reaction Ti(N(CH3)2)Cl2* → TiCl2* + N(CH3)2* on Si-terminated C54-TiSi2(111) by RPBE//rev-vdW-DF2 (remark: this method puts whole depositions too far uphill) → reaction energy at infinite separation of the adsorbed species 0.27 eV
surface reaction Ta(NH3)Br(a) → Ta(NH2)Br(a) + H(a) on the N termination of ε-TaN(10-11) by r2SCAN+rVV10//rev-vdW-DF2 (remark: this method puts whole depositions too far uphill) → reaction energy at infinite separation of the adsorbed species -1.63 eV